Simulation summary

Formula & Symmetry & Case & Functional & Result \\
\hline
Hf3CoGe2 & Pnma, orthorhombic & (100) facet, 15.8 Å thick & HSE06 & E_vac − EF 4.2 eV \\
Ge5Si & C2/m & - & GGA-PBEsol & volume 22 Å³ per atom \\